Calculated properties

(001)-oriented Ta2AlO6 surface (No. 136), d_slab = 13.4 Å by optB88-vdW => work function 5.2 eV
GeBiGaTe4 (No. 12), 2D slab, layer count 2 by vdW-DF2 => ionization energy 5.3 eV
(001)-oriented CsLiCl2 surface (No. 129), d_slab = 9.4 Å by HSE06 => computed smallest direct gap 6.202 eV
tetragonal zircon BiVO4, Li replacing vanadium, Li doping level: 25% by HSE06 => computed widest gap near the Fermi level 1.905 eV, computed gap between filled and empty levels 1.905 eV
(10-10)-oriented Mg3Y3Cu2Ga surface (No. 189), d_slab = 19.3 Å by HISS (remark: doubtful: it includes the strain energy of another functional's geometry) => surface energy 1.3 J/m2
Pb3Sn3S4Se2 (No. 2), Ga replacing Sn (next to 3 S and 3 Se), 1/9 substitution by HSE06 (remark: doubtful: the cells may differ in a second way, such as a distortion that only some of them made, so their differences needn't come from the stated change) => computed widest gap near the Fermi level 0.240 eV
YbHg (No. 221), neutral Hg interstitial, periodic cell with 32 atoms by r²SCAN => largest shift of a host atom 1.143 Å
(111)-oriented Tl2ReCl6 surface (No. 225), d_slab = 16.9 Å by HISS (remark: not the ground state) => electron affinity 3.9 eV